First-principles data

When cubic FeNbF6 [No. 225] (+1% biaxial strain in the (001) plane, other dimensions held) is calculated with PET-OMat-S (machine-learned potential), the lowest optical phonon frequency at Γ (imaginary shown as negative) is 23.49 cm-1. When rhombohedral ordered MgSe0.75Te0.25 [No. 160] is calculated with BEEF-vdW, the enthalpy of formation is -1.17 eV per atom. We ran LDA+U on cubic Sr3InO [No. 221] and found that its calculated electronic band gap is 0.00 eV. We ran evGW0@r2SCAN on monoclinic Zn5NiO6 [No. 12] and found that its calculated electronic band gap is 2.67 eV. When Ti2Pd3 [C2/m] is calculated with DFT (r2SCAN), the a-axis lattice constant is 8.767 Å, the unit-cell edge length b is 3.770 Å, the lattice parameter c is 6.232 Å, the ρ_calc is 9.044 g cm⁻³, the average nearest-neighbour interatomic distance is 2.663 Å and the conventional unit-cell parameter β is 132.3 degrees. When Pb2AlTaO6 [Pmm2] is calculated with DFT (PBEsol), the a-axis lattice constant is 3.943 Å, the unit-cell edge length b is 7.814 Å, the lattice parameter c is 3.945 Å, the ρ_calc is 9.815 g cm⁻³ and the average nearest-neighbour interatomic distance is 2.071 Å. We ran DFT (r2SCAN) on tetragonal Ba2RuSnO6 [No. 123] (remark: doubtful) and found that its enthalpy of formation is -2.22 eV per atom. When hexagonal PbHgSeTe [No. 187] is calculated with hybrid DFT (HSE06), the average DOS within approximately ±0.2 eV of the Fermi level is 0.087 states/eV per atom. When hexagonal In [No. 194] (started as P63/mmc) is calculated with DFT (r2SCAN) (remark: doubtful: the k-mesh, or the interpolation on it, may be too coarse), the average DOS within approximately ±0.2 eV of the Fermi level is 0.441 states/eV per atom. We ran vdW-DF2 on Ti5Rh3 [P4/mmm] and found that its average DOS within approximately ±0.2 eV of the Fermi level is 0.899 states/eV per atom. We ran DFT (PBEsol) on orthorhombic Al5Ga [No. 65] and found that its lowest optical phonon frequency at Γ (imaginary shown as negative) is 91.69 cm-1. We ran DFT (PBEsol) on orthorhombic AgO2 [No. 71] (on the lattice of LiO2) and found that its calculated electronic band gap is 0.00 eV. When rhombohedral HfZrMoN2 [No. 160] is calculated with hybrid DFT (HSE06), the calculated electronic band gap is 0.00 eV. We ran DFT (PBEsol) on trigonal CdZn5S4Se2 [No. 156] (remark: without LO-TO splitting) and found that its top zone-centre optical mode is 338 cm-1. We ran DFT (r2SCAN) on monoclinic Pd3Ag2AuO6 [No. 10] and found that its average DOS within approximately ±0.4 eV of the Fermi level is 0.331 states/eV per atom, its highest phonon frequency at q = 0 for the cell used in the calculation is 604.5 cm-1 and its energy relative to the composition-weighted average of PdAgO2 and PdAuO2 in their Pmmm forms is -27.37 meV per atom. We ran DFT (r2SCAN) on monoclinic ordered Al1.75In0.25O3 [No. 6] and found that its average electron effective mass is 0.43 m₀. We ran DFT (r2SCAN) on Ga3AlN4 [P3m1] (+1.2% biaxial strain in the (0001) plane) and found that its calculated electronic band gap is 2.70 eV. Experiment gives Al0.25Ga0.75N (alloy, amorphous) an optical gap of 4.1 eV (film, from transmission cutoff near 300 nm, UV-visible transmission). When SnGe [Imm2] is calculated with DFT (r2SCAN) (remark: metallic, and in good metals electrons carry most of the heat; the lattice part leaves out scattering by electrons, so may be too high), the lowest optical phonon frequency at Γ (imaginary shown as negative) is 59.04 cm-1, the orientation-averaged phonon thermal conductivity at 300 K is 21.24 W m-1 K-1 and the directionally averaged lattice thermal conductivity at 300 K without isotope scattering is 22.86 W m-1 K-1. We ran DFT (r2SCAN) on SnGe4 [Imma] (+1.2% biaxial strain in the (100) plane) and found that its a-axis lattice constant is 4.115 Å, its unit-cell edge length b is 4.194 Å, its lattice parameter c is 29.70 Å, its ρ_calc is 5.302 g cm⁻³, its average nearest-neighbour interatomic distance is 2.525 Å and its smallest first-neighbour distance of tin is 2.628 Å. We ran DFT (r2SCAN) on TiAu5 [Cmmm] (at 15 GPa) (remark: without LO-TO splitting) and found that its top zone-centre optical mode is 240 cm-1. We ran LAK on orthorhombic ZrPd3Au2 [No. 65] (+2% biaxial strain in the (001) plane, other dimensions held) and found that its average DOS within approximately ±0.2 eV of the Fermi level is 0.319 states/eV per atom. When Sc3Co6In2Ga [C2/m] is calculated with hybrid DFT (HSE06), the V/N is 14.0 A^3/atom. When Y4FeRuNi2 [I4/mmm] is calculated with DFT (PBEsol), the average DOS within approximately ±0.2 eV of the Fermi level is 0.474 states/eV per atom. We ran PET-OMat-S (machine-learned potential) on monoclinic ordered Al1.5Ga0.5O3 [No. 7] (-2% uniaxial strain along [010]) and found that its V/N is 8.8 A^3/atom.